DFT results

HfZr4Cu (P4/mmm) by r2SCAN → states at Fermi level with spin-orbit coupling 1.13 per eV per atom, cohesive energy with spin-orbit coupling 5.40 eV/atom
Bi₆In₂Ca₅ (Pbam, No. 55) by r2SCAN+rVV10 → states at Fermi level with spin-orbit coupling 0.15 per eV per atom
Sn₃ScAg₂Te₆ (C2/m, No. 12) by r2SCAN+rVV10 → states at Fermi level with spin-orbit coupling 0.25 per eV per atom
BiPd₅Mn (P4/mmm, No. 123) by r2SCAN → states at Fermi level with spin-orbit coupling 0.36 per eV per atom
Au₂Mg (Cmcm, No. 63) by r2SCAN → states at Fermi level with spin-orbit coupling 0.29 per eV per atom
Zr₃Hf₄ (P6₃/m, No. 176) by r2SCAN → states at Fermi level with spin-orbit coupling 0.71 per eV per atom, cohesive energy with spin-orbit coupling 5.83 eV/atom
PtRuScY (F4̄3m, No. 216) by r2SCAN → states at Fermi level with spin-orbit coupling 0.34 per eV per atom, cohesive energy with spin-orbit coupling 5.69 eV/atom
Au₄Mg₃ (R3̄, No. 148) by r2SCAN → states at Fermi level with spin-orbit coupling 0.27 per eV per atom
Ca2CuAu3Al4 (P-4m2) by r2SCAN → states at Fermi level with spin-orbit coupling 0.41 per eV per atom
RhZr₃Hf₂ (Cmmm, No. 65) by r2SCAN → states at Fermi level with spin-orbit coupling 1.02 per eV per atom, cohesive energy with spin-orbit coupling 5.94 eV/atom
Al₆PdIr₅ (Cmmm, No. 65) by r2SCAN → states at Fermi level with spin-orbit coupling 0.28 per eV per atom
Ir₄TiSc₃ (P4/mmm, No. 123) by r2SCAN → states at Fermi level with spin-orbit coupling 0.42 per eV per atom, cohesive energy with spin-orbit coupling 6.33 eV/atom
SnIr₅Hf₂ (Pbam, No. 55) by r2SCAN → states at Fermi level with spin-orbit coupling 0.35 per eV per atom
Zn₃W₄Y₂C₃ (C2/c, No. 15) by r2SCAN → states at Fermi level with spin-orbit coupling 0.46 per eV per atom, cohesive energy with spin-orbit coupling 5.73 eV/atom
PaRu3 (Pm-3m) by r2SCAN → states at Fermi level with spin-orbit coupling 1.03 per eV per atom
Pt₅Rh₄Fe₄ (I4/m, No. 87) by r2SCAN → states at Fermi level with spin-orbit coupling 0.77 per eV per atom, cohesive energy with spin-orbit coupling 5.22 eV/atom
ordered Sn₀.₅Ge₀.₅Se (R3m, No. 160) by r2SCAN+rVV10 → states at Fermi level with spin-orbit coupling 0.012 per eV per atom
Np2N (P-3m1) by r2SCAN → states at Fermi level with spin-orbit coupling 1.13 per eV per atom
SrPd2Au (R-3m) by r2SCAN → states at Fermi level with spin-orbit coupling 0.30 per eV per atom
IrYB₄ (I4/mmm, No. 139) by r2SCAN → states at Fermi level with spin-orbit coupling 0.14 per eV per atom, cohesive energy with spin-orbit coupling 6.57 eV/atom
Sn₄Mg₃Ba₂ (C2/m, No. 12) by r2SCAN → states at Fermi level with spin-orbit coupling 0.30 per eV per atom
Pt₂Ni₈Ge (C2/m, No. 12) by r2SCAN → states at Fermi level with spin-orbit coupling 1.02 per eV per atom
Sn₃Ca₅F (I4/mcm, No. 140) by r2SCAN → states at Fermi level with spin-orbit coupling 0.59 per eV per atom
PtRuMoTa (Pmmm, No. 47) by r2SCAN → states at Fermi level with spin-orbit coupling 0.68 per eV per atom
Ba2Au4Ge5 (Fmmm) by r2SCAN → states at Fermi level with spin-orbit coupling 0.50 per eV per atom
Sn₄Cu₃NiLa₂ (P4̄m2, No. 115) by r2SCAN → states at Fermi level with spin-orbit coupling 0.47 per eV per atom
In₃SbTe₂ (IST) (I4/mmm, No. 139) by r2SCAN+rVV10 → states at Fermi level with spin-orbit coupling 0.30 per eV per atom
Hf6Zr3O (Cmc21) by r2SCAN → states at Fermi level with spin-orbit coupling 0.52 per eV per atom, cohesive energy with spin-orbit coupling 6.17 eV/atom
NaFr₂At (P4/mmm, No. 123) by r2SCAN+rVV10 → states at Fermi level with spin-orbit coupling 0.32 per eV per atom
HfVSn4 (I4/mcm) by r2SCAN → states at Fermi level with spin-orbit coupling 0.41 per eV per atom
Ta2Cr3B4 (P21/c) by r2SCAN → states at Fermi level with spin-orbit coupling 0.49 per eV per atom, cohesive energy with spin-orbit coupling 6.19 eV/atom
Ir₃La₄ (R3̄m, No. 166) by r2SCAN → states at Fermi level with spin-orbit coupling 0.44 per eV per atom, cohesive energy with spin-orbit coupling 5.61 eV/atom